| crystal | case | functional | remark | segregation energy from a substitutional site in bulk Ir (negative if bound) [eV] |
|---|---|---|---|---|
| fcc Ir Σ9 (114)[11̄0] symmetrical tilt grain boundary with Si impurity | Ir substitutional site, 3.4 Å off the boundary plane, 1 solute/1.25 nm² | r²SCAN | this method missed its lab check | -0.54 |